Simulation summary

* a free-standing (001) film of 6 cation layers cut from polar orthorhombic (Pca21) ZrO2, polar axis c, with 4 H2O taken up on each face and 1 × (H⁺ taken off on the positive face and H⁺ added on the negative face) per 27 Å² cell: r²SCAN+rVV10 (remark: not checked against measurements) interplanar spacing of cation planes 1 and 2, indexed from the surface the polarization points toward 2.536 Å, interplanar spacing of cation planes 2 and 3, indexed from the surface the polarization points toward 2.530 Å, interplanar spacing of cation planes 3 and 4, indexed from the surface the polarization points toward 2.537 Å, interplanar spacing of cation planes 4 and 5, indexed from the surface the polarization points toward 2.545 Å, interplanar spacing of cation planes 5 and 6, indexed from the surface the polarization points toward 2.522 Å